DFT results

With r2SCAN, we obtain for Y₈PdAg₂ in #12 an E_form of -0.24 eV per atom.
With r2SCAN, we obtain for Sm₂Zn(SO₄)₂(TeO₃)₂ in #2 a number of 5d electrons per samarium atom in filled states of 1.1, a VBM-referenced center of mass of the occupied Sm 5d partial DOS of -3.47 eV, a number of 3d electrons per zinc atom in filled states of 9.9, a VBM-referenced center of mass of the occupied Zn 3d partial DOS of -3.92 eV, a number of 5s electrons per tellurium atom in filled states of 1.3 and a VBM-referenced center of mass of the occupied Te 5s partial DOS of -7.74 eV.
Calculations on Bi₂FeF₈ in #12 with r2SCAN+U yield a magnetic moment per atom of 0.00 μB/atom.
With r2SCAN+rVV10, we obtain for Cs₂AgSnCl₆ in #139 an interband contribution to ε_2 at 0.5 eV of 0.00, an interband contribution to ε_2 at 0.75 eV of 0.00, an interband contribution to ε_2 at 1 eV of 0.00, an interband contribution to ε_2 at 1.25 eV of 0.00, an interband contribution to ε_2 at 1.5 eV of 0.00 and an interband contribution to ε_2 at 2 eV of 1.2.